Calculated properties

According to HSE06, interstitial H in amorphous In-Sn-Zn-O with an In:Sn:Zn atomic ratio of 4:1:1 (remark: a learned potential made the glass; probably too shallow; leaves out levels buried in the valence band) has a σ(occupied KS H level) over sites, q = -1 of 0.15 eV.